First-principles data

TiHfCN (R3m), under uniaxial strain of +3.6% in the [1-100] direction
functional: DFT-PBE
calculated band gap: 0.0 eV

PbSrTi2O6 (Fm-3m)
functional: DFT-PBEsol
calculated band gap: 1.9 eV
measured: Pb0.5Sr0.5TiO3 (alloy): optical gap = 3.55 eV (film)

TiCoTe4 (P2/m)
functional: DFT-PBE
calculated band gap: 0.0 eV

InMnO3 (P63/mmc), -2.4% biaxial strain in the (0001) plane, other dimensions held
functional: TPSS
remark: not the ground state
calculated band gap: 0.0 eV